DFT results

AlMo in Fd3̄m, #227, (110) surface plane, 4.4 Å slab | PBEsol+DMFT | maximum PM-phase persistent d-shell moment: 0.240 Bohr magnetons | largest instantaneous d-shell magnetic moment: 1.789 Bohr magnetons | quasiparticle mass enhancement factor m*/m_b: 1.169
MnSe in Amm2, #38, antimony-on-selenium substitution (Sb_Se) (5-fold site), site fraction 1/12 | HSE06 (remark: doubtful: it includes the strain energy of another functional's geometry) | substitution energy E_sub: 2.72 eV